intermetallic FeCo₂(0001) surface (space group No. 164), t_film = 6.2 Å; optB88-vdW; net moment: 1.99 μB per atom
silver (Ag), film, in (001) orientation,, ~10 Å thick, outermost Ag replaced by Ni; DFT-PBE; net moment: 0.20 μB per atom
intermetallic RuFe, film, in (110) orientation,, ~8 Å thick, outermost Ru replaced by Rh; DFT (LDA); net moment: 1.64 μB per atom
B2 CoFe(110) surface, t_film = 12.1 Å; WC; net moment: 2.27 μB per atom